germanium (Ge) (space group Fd-3m), Fe_Ge at the 90° Shockley partial, Burgers vector 1/6⟨112⟩, line along ⟨110⟩, glide plane (111), core structure: glide set, with the double-period reconstruction, one defect per 16.1 Å of line
functional: r²SCAN
shortest interatomic distance from Fe in the bulk crystal (charge state -1): 2.41 Å
Löwdin partial charge of Fe in the bulk for the -1 charge state: 1.01 e
Hirshfeld magnetic moment of Fe in the bulk in charge state -1: 3.52 Bohr magnetons